Calculated properties

1. Al2 Cu1 (#140), isolated 1.12 nm thick (101) slab, conduction along [11̄1̄] at 300 K, slab of 18 atomic layers cleaved to leave Al 0.34 Å above the underlying Cu plane on each face, ordered array of 4.3 Cl adatoms per nm² on the upper face: RPBE on rescaled r2SCAN geometries (remark: not checked against measurements) G_ball/W 6.46 G₀/nm, ballistic conductance per unit cross-sectional area 0.437 ×10¹⁵ S/m², ratio of ballistic conductance per cross-sectional area to that of the bulk 0.449, σ/σ_bulk (same constant τ) 0.273
2. diffusion of the pair of substitutional Mg and a vacancy on Si sites along the (211) twin boundary in C11b WSi2: RPBE (remark: not checked against measurements) energy barrier to migration along [12̄0] 1.92 eV, energy barrier to migration along [215̄] 1.92 eV, lowest activation energy for migration along the boundary minus that in the bulk 1.15 eV
3. HCOOH* decomposition to HCOO* and H* on the (111) face of iridium carrying 1.9 acetylacetonate groups per square nanometer, 1.61 nm² cell, acac: acetylacetonate: harmonic transition-state theory on RPBE//rev-vdW-DF2 (remark: any barrier to entering the layer is left out) log10 γ (reaction probability per gas-phase collision with the surface, no blocking by the layer, 300 °C) -5.2
4. aqueous cleavage of the Si-O bond of Si(OH)3-OSO2OH (a cluster model of SiO2 in sulfuric acid) by OH⁻ with N(CH3)4⁺, associative reaction path, 1 M etchant as a preformed complex, 3 added explicit waters: PBE0-D3(BJ)/SMD//B3LYP-D4 (remark: this method missed its lab check; rough, as its top isn't a saddle) maximum Gibbs energy rise from the reactants or any minimum to a later transition state at 25 °C 45.4 kJ mol⁻¹, log10(k_Eyring/s⁻¹) per bond at 25 °C with 1 mol/L pre-associated etchant 4.8
5. amorphous GeS2, one CO2 molecule, at one cell's lowest site, centred 3.4 Å from the nearest atom of the undisturbed glass, closest contact O to S 3.19 Å: PBE0-D3(BJ) on r2SCAN+rVV10 geometries (remark: not checked against measurements; a learned potential made the glass) incorporation energy E_inc (free-gas reference, negative means bound) -0.37 eV
6. SiH₃CH₃ adsorbed on the (110) facet of Mo₅Si₃ with Si as the terminating layer: rev-vdW-DF2 (remark: this method missed its lab check; some starts fell apart, so it may be short-lived) adsorbate binding energy (negative = attractive) -1.25 eV, energy of formation from CH₄(g), SiH₄(g) and H₂(g) -1.01 eV
7. borosilicate glass with four B to 15 Si (modelled as Si30B8O72), reaction B-O + HCl → B-Cl + H-O of one molecule with one B-O bond, at one 1.37 Å bond picked for a low transition state, with the attacked B bonded to 3 O, and the leaving O to 1 B and 1 Si at an angle of 130° to the bond, before the molecule comes: r2SCAN+rVV10 (remark: the glass is a bond-switching model) Bader charge on the attacked B atom 2.44 e, Bader charge of the leaving oxygen -1.63 e
8. the reaction SiH4* → SiH3* + H* on Si-terminated CoSi2(111) precovered with 5.4 Co per nm², 1.12 nm² cell: harmonic transition-state theory on r2SCAN+rVV10//rev-vdW-DF2 (remark: the same calculation in rev-vdW-DF2 missed its lab check on clean surfaces' barriers; may include the slab's own magnetism; no saddle was found on the path) common logarithm of the rate constant of the back reaction in s⁻¹ per site, at 300 °C and unit coverages 1.8, log10 of the reactive sticking coefficient at 300 °C 0.0
9. m-ZrO₂, Sc_Zr–Hᵢ complex, energetically preferred configuration in each charge state: DFT-r2SCAN (remark: not checked against measurements) relaxation volume ΔV_rel of the 0 charge state -1.2 Å^3, dE_f/dε for biaxial strain in the (001) plane, tension positive, q = 0 -35 meV/%, strain coefficient of the formation energy for uniaxial stress along [100], tension positive, charge state q = 0 -7 meV/%
10. substitutional Ir at the Co site 2.1 Å below the Al/Co-terminated CoAl(110) surface: BEEF-vdW on rescaled rev-vdW-DF2 geometries (remark: the same calculation in rev-vdW-DF2 missed its lab check on pure metals) formation energy of substitutional Ir on the Co site, referenced to solid Ir and ferromagnetic solid Co -0.62 eV, seg. energy (ref. like site at depth 4.1 Å, negative favors this site) -0.01 eV
11. a 4-atom Bi cluster on bare β-Si3N4(0001), lowest form found, unreacted with the surface: rev-vdW-DF2 (remark: the same calculation in r2SCAN+rVV10 missed its lab check; the surface is metastable, as it has a lower form) cluster binding energy per atom vs. separated adatoms on the surface (positive = bound) 0.75 eV, binding energy of one atom to the rest of the adsorbed cluster, relative to an isolated adatom (positive if bound) 0.88 eV, cluster binding energy per atom with respect to atoms in vacuum (> 0 if bound) 3.80 eV, ΔE of fission into supported clusters of size 2 and 2 0.72 eV
12. amorphous HfO2 on amorphous InGaZnO4, O atom (bonded to 1 H at 0.97 Å, 1 Zn at 2.04 Å and 2 In at 2.12 to 2.32 Å; bonded to the added H; 5.4 Å into the amorphous InGaZnO4 from the interface) at interstitial H (charge +1; 5.8 Å into the amorphous InGaZnO4 from the interface) in a stack: r2SCAN ΔSCF on HSE06 geometries (remark: atoms' shifts narrowly missed their lab check; one small model of the interface) O 1s core-level shift relative to the same atom in the defect-free structure 2.64 eV
13. the reaction Al(N(CH3)2)3* + NiCl2* → Al(N(CH3)2)3Cl* + NiCl* on Al-terminated NiAl(100): harmonic transition-state theory on optB88-vdW//rev-vdW-DF2 (remark: the same calculation in rev-vdW-DF2 missed its lab check on barriers; close to its periodic image, so may depend on the cell's size) log10 of the forward rate constant in s⁻¹ at 200 °C, per site at unit coverages 1.8, log10 of the forward rate constant in s⁻¹ at 300 °C, per site at unit coverages 3.5, log10 of the forward rate constant in s⁻¹ at 400 °C, per site at unit coverages 4.8, common logarithm of the rate constant of the back reaction in s⁻¹ per site, at 300 °C and unit coverages 6.2
14. Al3 Sc1 (#221), L1_2 structure, at 8 GPa hydrostatic pressure, uniaxial tension along [100], other stresses relaxed, stress and strain measured from the pressurized state: DFT-r2SCAN (remark: past the first instability in r2SCAN) lateral strain ε_lat normal to the plane containing the load axis and [010] at 17.5% longitudinal tensile strain -2.8 %, lateral strain ε_lat normal to the plane containing the load axis and [010] at 20% longitudinal tensile strain -3.1 %, lateral strain ε_lat normal to the plane containing the load axis and [010] at 22.5% longitudinal tensile strain -3.3 %, lateral strain ε_lat normal to the plane containing the load axis and [010] at 25% longitudinal tensile strain -3.5 %, lateral strain ε_lat normal to the plane containing the load axis and [010] at 27.5% longitudinal tensile strain -3.8 %, lateral strain ε_lat normal to the plane containing the load axis and [010] at 30% longitudinal tensile strain -4.1 %
15. Ga1 In1 O4 Zn1 (#10), W_Ga center, Ga and Zn ordered in rows, charge +2, spin 1/2, about Cs symmetry, nucleus: Ga with 5 O at 1.85 to 2.14 Å, 3.4 Å from the atom with the most spin, mean of 2 alike: DFT-HSE06 (remark: sensitive to the k-mesh; the isotropic part lacks core polarization) ⁶⁹Ga principal hyperfine coupling constant (smallest in magnitude) 16.3 MHz, ⁶⁹Ga A-tensor eigenvalue of intermediate magnitude 16.6 MHz, principal value of A(⁶⁹Ga) with the greatest magnitude 18.8 MHz
16. hydroxyl-terminated hexagonal La₂O₃(0001) with a surface OH density of 10.0 nm⁻², intact adsorbed MoO2Cl2, surface coverage 0.83 nm⁻²: r2SCAN on r2SCAN+rVV10 geometries (remark: one of several forms of this termination; the surface is metastable, as it has a lower form; partly dissociated, with a bond stretched by over 18%; a bond of the surface opens) adsorbate-induced vacuum level shift relative to the adsorbate-free surface 1.65 eV
17. N1 Ta2 (#164), isolated 1.17 nm thick (011̄1) slab, atomic layers: 15, termination: Ta on N (both faces), unrelaxed first interlayer spacing: 0.18 Å, temperature: 300 K, current direction: [21̄1̄0]: PBEsol on rescaled r2SCAN geometries (remark: not checked against measurements) ballistic conductance per unit width for a Fermi level shift of -0.2 eV 7.30 G₀/nm, ballistic conductance per unit width for a Fermi level shift of -0.1 eV 8.46 G₀/nm, ballistic conductance per unit width for a Fermi level shift of +0.1 eV 9.33 G₀/nm, ballistic conductance per unit width for a Fermi level shift of +0.2 eV 10.6 G₀/nm
18. TaN (P-62m), Sc on Ta's site, the lowest of the inequivalent sites, rich limits set by the pure elements or spontaneous vacancies, ignoring other compounds: DFT-r2SCAN (remark: not checked against measurements; may not be converged with the cell's size) solution energy of Sc under Ta-rich conditions, relative to bulk Sc -2.00 eV, solution energy of Sc under N-rich conditions, relative to bulk Sc -4.70 eV
19. CH₃CH₂I(ads) → C₂H₅(ads) + I(ads) on Mo(110) at an I precoverage of 5.3 nm⁻², in-plane cell area 1.12 nm²: rev-vdW-DF2 (remark: not checked against measurements; the layer rearranges into a higher form than its reference, and a lower one may exist) reaction energy at infinite separation of the adsorbed species -0.99 eV
20. amorphous InGaZnO_x (In/Ga/Zn molar ratio 1/2/1), In atom (with a share of the trapped electrons; neighbours O at 2.12, 2.15, 2.18 and 2.44 Å; nearest metal In at 2.84 Å; 4.49 Å from the defect) at interstitial H (charge -1; as a hydroxyl; nearest metals Ga at 2.3 Å, Ga at 2.3 Å, Zn at 2.8 Å, Zn at 3.0 Å and In at 3.0 Å): HSE06 ΔSCF on r2SCAN geometries (remark: not checked against measurements; a learned potential made the glass; metals trap two of the electrons, and in HSE06 such forms are almost never as stable as charge +1; includes a lasting rearrangement of the glass; without the cell's charged background, about 0.2 eV higher per unit of positive charge) core-electron binding energy shift ΔCEBE of In 3d from the In mean in the defect-free film -0.34 eV
21. wurtzite GaN (#186), Ca_Ga–In_Ga complex, charge +1, spin 1, about Cs symmetry, nucleus: Ga with 4 N at 1.92 to 1.96 Å, 1.96 Å from the atom with the most spin, mean of 2 alike: DFT-HSE06 ⁶⁹Ga quadrupolar coupling constant C_Q 21.4 MHz, asymmetry parameter η 0.40, Voronoi atomic spin population ρ -0.008 electrons, s-orbital spin population in the atom's PAW sphere -0.006 electrons, N_p↑ − N_p↓ in the atom's PAW sphere -0.011 electrons, d-projected spin magnetization within the atom's PAW sphere 0.008 electrons
22. clean AlN(101̄0) surface, surface N atom (bonded to 3 Al, and to Al of the adsorbate; level with the adsorbate-free surface's top heavy atom; one of 2 alike) beside reacted AlEt3 (split into C4H10Al (on Al and N) and C2H5 (on Al)), surface coverage 1.08 nm⁻²: r2SCAN ΔSCF on r2SCAN+rVV10 geometries (remark: its lab check passed, but had no case like this; other products may be lower) E_B(N 1s) (adsorbate-free surface E_vac = 0, calibrated to one experimental line) 401.05 eV, binding energy offset of the nitrogen 1s photoemission peak from the substrate's own peak -0.06 eV, initial-state term of ΔE_B(N 1s) relative to the substrate line -0.18 eV, N 1s core-level shift from the substrate line (final-state part only) 0.12 eV
23. gaseous AsH(vinyl), name: hydrido(vinyl)arsenic: binary-encounter-Bethe (BEB) theory on Hartree-Fock orbitals with an ωB97M-V threshold (remark: this method missed its lab check) maximum total ionisation cross section by electron impact 9.21 Å²
24. Ru (P63/mmc), adsorbed atomic Br on the (0001) surface, unreconstructed, with the B step (close-packed, with a triangular microfacet), on the vicinal (01-19) surface with terraces 10.5 Å wide on average, between A and B steps in turn, one Br per 8.1 Å of step, with Br in the terrace's middle, in an hcp hollow, bonded to 3 Ru of the terrace: r2SCAN+rVV10 on rescaled PBEsol geometries (remark: not checked against measurements) ΔE vs. lowest-energy terrace site 0.07 eV